Computed values

Task: estimate the r²SCAN result for LaV3Sb4 [Cm].
Answer: B_0 65 GPa

Task: estimate the r²SCAN result for GaCr2VN2 [P-6m2].
Answer: B_0 192 GPa

Task: estimate the r²SCAN result for KBaSb [F-43m].
Answer: B_0 21 GPa

Task: estimate the r²SCAN result for Cs2ZrMoO6 [Fm-3m].
Answer: B_0 164 GPa